DFT results

DFT-PBE gives A15 Mo3Ga (Pm-3n) (-0.75% uniaxial strain along [001]) a density of states within about 0.2 eV of the Fermi energy of 0.457 states/eV per atom, a strain energy of 1.093 meV per atom and an applied uniaxial stress (σ > 0 for tension) of -2.830 GPa.